DFT results

## Ti-Mn-Co compound TiMnCo [Imma]
r2SCAN results
average net Bader charge per Ti atom: 1.22 e
average net Bader charge per Mn atom: -0.32 e
average net Bader charge per Co atom: -0.90 e

## Ti2V4Au3C3 (titanium vanadium gold carbide) [C2/c]
r2SCAN results
average net Bader charge per Ti atom: 1.60 e
average net Bader charge per V atom: 1.33 e
average net Bader charge per Au atom: -0.95 e
average net Bader charge per C atom: -1.89 e

## Ba-Pd-Pt-In compound Ba2PdPt4In3 [P-4m2]
r2SCAN results
average net Bader charge per Ba atom: 1.33 e
average net Bader charge per Pd atom: -0.28 e
average net Bader charge per Pt atom: -1.03 e
average net Bader charge per In atom: 0.58 e

## GaSF [Pnnm]
r²SCAN+rVV10 results
average net Bader charge per Ga atom: 1.55 e
average net Bader charge per S atom: -0.80 e
average net Bader charge per F atom: -0.75 e

## Tl3PbZn2F9 (thallium lead zinc fluoride) [P-3m1]
r2SCAN results
average net Bader charge per Tl atom: 0.88 e
average net Bader charge per Pb atom: 1.59 e
average net Bader charge per Zn atom: 1.51 e
average net Bader charge per F atom: -0.80 e

## Cs2BaCu2Cl6 (cesium barium copper chloride) [C2/m]
r²SCAN+rVV10 results
average net Bader charge per Cs atom: 0.88 e
average net Bader charge per Ba atom: 1.58 e
average net Bader charge per Cu atom: 0.59 e
average net Bader charge per Cl atom: -0.75 e

## Ga8O5(BO4)(BO3)3 [Cm]
r2SCAN results
average net Bader charge per Ga atom: 2.03 e
average net Bader charge per B atom: 2.43 e
average net Bader charge per O atom: -1.44 e

## Ca-Ni-Zn compound Ca4NiZn [C2/c]
r2SCAN results
average net Bader charge per Ca atom: 1.14 e
average net Bader charge per Ni atom: -2.16 e
average net Bader charge per Zn atom: -2.40 e